Relaxed structures from a DFT study of NH2 adsorbed on Ru(0001) precovered with 11.8 F per nm²

They can include metastable forms and reference structures, such as a clean host or a free molecule. Learned potentials proposed many of the starting structures, and made any amorphous part.

A slab (F12H2NRu64), relaxed in rev-vdW-DF2 with the first 32 atoms held:
79
Lattice="10.8425 0 0 -5.4212 9.3898 0 0 0 22.5" pbc="T T F"
Ru 0 1.565 6
Ru 2.711 1.565 6
Ru 5.421 1.565 6
Ru 8.132 1.565 6
Ru -1.355 3.912 6
Ru 1.355 3.912 6
Ru 4.066 3.912 6
Ru 6.777 3.912 6
Ru -2.711 6.26 6
Ru 0 6.26 6
Ru 2.711 6.26 6
Ru 5.421 6.26 6
Ru -4.066 8.607 6
Ru -1.355 8.607 6
Ru 1.355 8.607 6
Ru 4.066 8.607 6
Ru 1.355 0.783 8.138
Ru 4.066 0.783 8.138
Ru 6.777 0.783 8.138
Ru 9.487 0.783 8.138
Ru 0 3.13 8.138
Ru 2.711 3.13 8.138
Ru 5.421 3.13 8.138
Ru 8.132 3.13 8.138
Ru -1.355 5.477 8.138
Ru 1.355 5.477 8.138
Ru 4.066 5.477 8.138
Ru 6.777 5.477 8.138
Ru -2.711 7.825 8.138
Ru 0 7.825 8.138
Ru 2.711 7.825 8.138
Ru 5.421 7.825 8.138
Ru 0.001 1.564 10.271
Ru 2.726 1.558 10.273
Ru 5.423 1.578 10.298
Ru 8.136 1.555 10.26
Ru -1.345 3.913 10.26
Ru 1.352 3.914 10.267
Ru 4.06 3.913 10.261
Ru 6.769 3.917 10.256
Ru -2.72 6.252 10.296
Ru -0.008 6.253 10.261
Ru 2.708 6.262 10.31
Ru 5.418 6.265 10.261
Ru -4.052 8.598 10.273
Ru -1.376 8.619 10.286
Ru 1.358 8.617 10.261
Ru 4.063 8.609 10.267
Ru 6.854 0.727 12.346
Ru 1.347 0.788 12.308
Ru 9.504 0.831 12.308
Ru -0.034 3.092 12.309
Ru 2.693 3.126 12.324
Ru 5.398 3.218 12.316
Ru 8.094 3.152 12.299
Ru -1.269 5.438 12.344
Ru 1.257 5.434 12.332
Ru 4.145 5.433 12.334
Ru 6.689 5.455 12.315
Ru 0.031 7.806 12.296
Ru 5.416 7.842 12.324
Ru 2.699 7.933 12.333
Ru 3.997 0.713 12.43
Ru -2.685 7.92 12.431
F 2.758 6.233 13.729
F 5.442 1.613 13.765
F -2.74 6.219 13.765
F -0.917 2.091 13.962
F 5.344 4.747 13.963
F -0.012 4.924 13.991
N -2.067 9.018 14.044
F 2.498 9.28 13.994
F 1.178 0.885 14.227
F 2.754 3.224 14.228
F 7.71 3.375 14.166
F 0.211 7.697 14.226
F 5.361 7.743 14.228
H 2.605 0.059 14.616
H -1.305 8.576 14.588

A slab (F12H2NRu64), relaxed in rev-vdW-DF2 with the first 32 atoms held:
79
Lattice="10.8425 0 0 -5.4212 9.3898 0 0 0 22.5" pbc="T T F"
Ru 0 1.565 6
Ru 2.711 1.565 6
Ru 5.421 1.565 6
Ru 8.132 1.565 6
Ru -1.355 3.912 6
Ru 1.355 3.912 6
Ru 4.066 3.912 6
Ru 6.777 3.912 6
Ru -2.711 6.26 6
Ru 0 6.26 6
Ru 2.711 6.26 6
Ru 5.421 6.26 6
Ru -4.066 8.607 6
Ru -1.355 8.607 6
Ru 1.355 8.607 6
Ru 4.066 8.607 6
Ru 1.355 0.783 8.138
Ru 4.066 0.783 8.138
Ru 6.777 0.783 8.138
Ru 9.487 0.783 8.138
Ru 0 3.13 8.138
Ru 2.711 3.13 8.138
Ru 5.421 3.13 8.138
Ru 8.132 3.13 8.138
Ru -1.355 5.477 8.138
Ru 1.355 5.477 8.138
Ru 4.066 5.477 8.138
Ru 6.777 5.477 8.138
Ru -2.711 7.825 8.138
Ru 0 7.825 8.138
Ru 2.711 7.825 8.138
Ru 5.421 7.825 8.138
Ru 2.707 1.561 10.245
Ru 4.06 3.923 10.248
Ru -0.017 1.566 10.261
Ru 5.419 1.57 10.269
Ru 8.129 1.566 10.276
Ru -1.36 3.91 10.265
Ru 1.346 3.921 10.269
Ru 6.779 3.914 10.313
Ru 0.019 6.246 10.285
Ru -2.721 6.272 10.268
Ru 2.696 6.269 10.25
Ru 5.421 6.264 10.264
Ru -4.064 8.605 10.27
Ru -1.352 8.602 10.271
Ru 1.362 8.6 10.268
Ru 4.061 8.617 10.321
Ru 4.024 0.746 12.297
Ru 1.319 0.837 12.309
Ru 6.734 0.769 12.327
Ru 2.773 3.107 12.265
Ru 5.323 3.1 12.333
Ru 0.041 3.212 12.317
Ru -1.391 5.495 12.314
Ru 4.078 5.458 12.297
Ru 6.76 5.588 12.33
Ru -0.003 7.819 12.312
Ru -2.701 7.885 12.333
Ru 9.455 0.91 12.368
Ru 8.217 3.063 12.367
Ru 2.631 7.74 12.352
Ru 5.503 7.769 12.35
Ru 1.36 5.463 12.54
F 6.835 3.931 13.74
F 4.149 8.655 13.741
F 9.132 2.187 14.04
F 3.88 2.702 13.99
N 0.71 4.163 14.02
F 6.627 6.984 13.982
F -2.181 9.142 13.974
F 2.073 6.667 14.055
F 6.714 0.847 14.221
F 1.012 1.029 14.198
F 4.303 5.381 14.189
F -1.613 5.483 14.236
F -0.095 7.832 14.197
H 1.427 3.72 14.61
H -0.032 4.591 14.602

A slab (F12H2NRu64), relaxed in rev-vdW-DF2 with the first 32 atoms held:
79
Lattice="10.8425 0 0 -5.4212 9.3898 0 0 0 22.5" pbc="T T F"
Ru 0 1.565 6
Ru 2.711 1.565 6
Ru 5.421 1.565 6
Ru 8.132 1.565 6
Ru -1.355 3.912 6
Ru 1.355 3.912 6
Ru 4.066 3.912 6
Ru 6.777 3.912 6
Ru -2.711 6.26 6
Ru 0 6.26 6
Ru 2.711 6.26 6
Ru 5.421 6.26 6
Ru -4.066 8.607 6
Ru -1.355 8.607 6
Ru 1.355 8.607 6
Ru 4.066 8.607 6
Ru 1.355 0.783 8.138
Ru 4.066 0.783 8.138
Ru 6.777 0.783 8.138
Ru 9.487 0.783 8.138
Ru 0 3.13 8.138
Ru 2.711 3.13 8.138
Ru 5.421 3.13 8.138
Ru 8.132 3.13 8.138
Ru -1.355 5.477 8.138
Ru 1.355 5.477 8.138
Ru 4.066 5.477 8.138
Ru 6.777 5.477 8.138
Ru -2.711 7.825 8.138
Ru 0 7.825 8.138
Ru 2.711 7.825 8.138
Ru 5.421 7.825 8.138
Ru -2.729 6.251 10.246
Ru -0.005 1.57 10.267
Ru 2.714 1.562 10.302
Ru 5.406 1.571 10.271
Ru 8.12 1.58 10.256
Ru -1.371 3.914 10.269
Ru 1.353 3.916 10.288
Ru 4.059 3.913 10.306
Ru 6.758 3.91 10.295
Ru -0.012 6.268 10.258
Ru 2.702 6.252 10.293
Ru 5.418 6.252 10.302
Ru -4.043 8.591 10.309
Ru -1.372 8.614 10.293
Ru 1.346 8.611 10.275
Ru 4.068 8.595 10.263
Ru 1.276 0.77 12.32
Ru 6.786 0.789 12.302
Ru 9.426 0.766 12.272
Ru -0.058 3.107 12.32
Ru 2.666 3.126 12.332
Ru 5.422 3.099 12.336
Ru -1.314 5.479 12.285
Ru 0.051 7.835 12.309
Ru 2.71 7.849 12.305
Ru 5.407 7.867 12.349
Ru 8.15 3.119 12.356
Ru 1.288 5.485 12.378
Ru 4.042 5.504 12.354
Ru 6.829 5.522 12.361
Ru 4.006 0.765 12.46
Ru -2.696 7.82 12.477
F 8.209 0.052 13.924
F 1.331 2.327 13.926
F 6.807 2.352 13.921
F 5.491 4.729 13.886
F 2.602 4.777 13.922
F 4.072 7.066 13.921
F 4.125 2.243 13.962
F -1.395 2.864 13.993
F -0.176 5.312 14.004
N -2.093 9.021 14.017
F -4.957 9.13 14.026
F -3.281 6.55 14.053
F 0.289 7.915 14.243
H 2.588 0.015 14.621
H -1.321 8.609 14.574

A slab (F12H2NRu64), relaxed in rev-vdW-DF2 with the first 32 atoms held:
79
Lattice="10.8425 0 0 -5.4212 9.3898 0 0 0 22.5" pbc="T T F"
Ru 0 1.565 6
Ru 2.711 1.565 6
Ru 5.421 1.565 6
Ru 8.132 1.565 6
Ru -1.355 3.912 6
Ru 1.355 3.912 6
Ru 4.066 3.912 6
Ru 6.777 3.912 6
Ru -2.711 6.26 6
Ru 0 6.26 6
Ru 2.711 6.26 6
Ru 5.421 6.26 6
Ru -4.066 8.607 6
Ru -1.355 8.607 6
Ru 1.355 8.607 6
Ru 4.066 8.607 6
Ru 1.355 0.783 8.138
Ru 4.066 0.783 8.138
Ru 6.777 0.783 8.138
Ru 9.487 0.783 8.138
Ru 0 3.13 8.138
Ru 2.711 3.13 8.138
Ru 5.421 3.13 8.138
Ru 8.132 3.13 8.138
Ru -1.355 5.477 8.138
Ru 1.355 5.477 8.138
Ru 4.066 5.477 8.138
Ru 6.777 5.477 8.138
Ru -2.711 7.825 8.138
Ru 0 7.825 8.138
Ru 2.711 7.825 8.138
Ru 5.421 7.825 8.138
Ru 4.077 3.906 10.248
Ru -0.001 1.551 10.258
Ru 2.71 1.553 10.287
Ru 5.416 1.563 10.26
Ru 8.124 1.558 10.32
Ru -1.362 3.914 10.269
Ru 1.347 3.91 10.252
Ru 6.783 3.901 10.269
Ru -2.7 6.246 10.27
Ru 2.711 6.244 10.263
Ru -0.003 6.264 10.317
Ru 5.429 6.256 10.266
Ru -4.063 8.62 10.29
Ru -1.362 8.621 10.284
Ru 1.347 8.609 10.259
Ru 4.08 8.609 10.261
Ru 6.659 0.736 12.324
Ru 9.584 0.731 12.341
Ru 0.042 3.108 12.305
Ru 5.398 3.141 12.326
Ru 2.713 3.199 12.252
Ru 4.088 5.515 12.306
Ru 6.773 5.464 12.311
Ru -2.721 7.785 12.328
Ru 2.68 7.838 12.295
Ru 5.384 7.763 12.31
Ru -0.005 7.894 12.32
Ru 1.307 0.742 12.441
Ru 4.073 0.763 12.431
Ru 8.167 3.217 12.378
Ru -1.417 5.388 12.381
Ru 1.426 5.412 12.351
F 8.072 1.538 13.735
F -0.006 6.293 13.773
N 2.694 1.036 13.93
F 5.373 0.056 13.978
F -0.038 0.263 14.015
F -2.032 4.285 14.043
F 2.546 4.475 13.973
F 4.55 6.744 13.974
F 0.246 3.024 14.205
F 5.319 3.051 14.233
F 6.671 5.5 14.191
F 2.33 8.046 14.17
F -2.619 7.766 14.261
H 2.648 1.896 14.497
H 2.723 0.203 14.553
